Computed values

- Cs2ThSe3 [C2/m, No. 12]: r2SCAN + spin-orbit coupling valence spin splitting 0.00 meV, valence spin splitting coefficient α 0.00 eV Å, conduction spin splitting 0.00 meV, conduction spin splitting coefficient α 0.00 eV Å
- C12H16OSe2 [P-1]: r2SCAN + spin-orbit coupling valence spin splitting 0.00 meV, valence spin splitting coefficient α 0.00 eV Å, conduction spin splitting 0.00 meV, conduction spin splitting coefficient α 0.00 eV Å
- Tl2CaBr8 [C2/m]: r2SCAN + spin-orbit coupling valence spin splitting 0.00 meV, valence spin splitting coefficient α 0.00 eV Å, conduction spin splitting 0.00 meV, conduction spin splitting coefficient α 0.00 eV Å
- SrMg2Ti2O7 [Imm2, No. 44]: r2SCAN + spin-orbit coupling valence spin splitting 0.00 meV, conduction spin splitting 0.00 meV
- C10H17N3O6 [P-1]: r2SCAN + spin-orbit coupling valence spin splitting 0.00 meV, valence spin splitting coefficient α 0.00 eV Å, conduction spin splitting 0.00 meV, conduction spin splitting coefficient α 0.00 eV Å
- La(BH4)3 [Fm-3c]: r2SCAN + spin-orbit coupling valence spin splitting 0.00 meV, valence spin splitting coefficient α 0.00 eV Å, conduction spin splitting 0.00 meV, conduction spin splitting coefficient α 0.00 eV Å
- RbTl4Cl5 [Immm, No. 71]: r2SCAN + spin-orbit coupling valence spin splitting 0.00 meV, valence spin splitting coefficient α 0.00 eV Å, conduction spin splitting 0.00 meV, conduction spin splitting coefficient α 0.00 eV Å
- K3LaP2S8 [P21/c, No. 14]: r2SCAN + spin-orbit coupling valence spin splitting 0.00 meV, valence spin splitting coefficient α 0.00 eV Å, conduction spin splitting 0.00 meV, conduction spin splitting coefficient α 0.00 eV Å
- C5H4ClNO [Fdd2]: r2SCAN + spin-orbit coupling valence spin splitting 0.00 meV, conduction spin splitting 0.00 meV
- CuAlBr4 [P-42c, No. 112]: r2SCAN + spin-orbit coupling valence spin splitting 0.00 meV, conduction spin splitting 0.00 meV
- Na4BiIn3O8 [R-3m, No. 166]: r2SCAN + spin-orbit coupling valence spin splitting 0.00 meV, valence spin splitting coefficient α 0.00 eV Å, conduction spin splitting 0.00 meV, conduction spin splitting coefficient α 0.00 eV Å
- NaBa2AcTe4 [P2/m, No. 10]: r2SCAN + spin-orbit coupling valence spin splitting 0.00 meV, valence spin splitting coefficient α 0.00 eV Å, conduction spin splitting 0.00 meV, conduction spin splitting coefficient α 0.00 eV Å
- SrBiCuSe3 [P21/m]: r2SCAN + spin-orbit coupling valence spin splitting 0.00 meV, valence spin splitting coefficient α 0.00 eV Å, conduction spin splitting 0.00 meV, conduction spin splitting coefficient α 0.00 eV Å
- C27H18Br2 [C2]: r2SCAN + spin-orbit coupling valence spin splitting 1 meV, conduction spin splitting 0.00 meV
- GaHPo [Cm, No. 8]: r2SCAN + spin-orbit coupling valence spin splitting 0.00 meV, valence spin splitting coefficient α 0.06 eV Å, conduction spin splitting 390 meV, conduction spin splitting coefficient α 3.0 eV Å
- Zr2(PO4)2(SO4) [Pc, No. 7]: r2SCAN + spin-orbit coupling valence spin splitting 0.00 meV, conduction spin splitting 8 meV